DFT results

r²SCAN run on Zr2TiPt in P4/mmm finished: min. optical phonon freq. at Γ (imag. as negative) = 110.3 cm-1
PBEsol run on Ag1 Al1 Cd2 Te4 in I-42m, #121, under an applied pressure of 3 GPa finished: min. optical phonon freq. at Γ (imag. as negative) = 22.16 cm-1
PBEsol run on ordered Cd0.5Hg0.5Se in Cm, #8 finished: min. optical phonon freq. at Γ (imag. as negative) = 21.43 cm-1
r²SCAN run on SrCaTe2 in P4/mmm finished: min. optical phonon freq. at Γ (imag. as negative) = 51.71 cm-1, directionally averaged lattice thermal conductivity κ_L at 300 K = 6.832 W/m·K, lattice contribution to the thermal conductivity normal to the c axis at 300 K = 6.944 W/m·K, c-axis phonon thermal conductivity κ_ph at T = 300 K = 6.607 W/m·K, mean κ_lat of the monoisotopic crystal at T = 300 K = 6.982 W/m·K